1. Ca2Pb4TeSe3S2 (space group Pmm2): LDA (remark: doubtful: it includes the strain energy of another functional's geometry) energy of mixing from Ca2Pb4Te3Se3 and Ca2Pb4Se3S3 in the Pmmm structure -0.400 meV/atom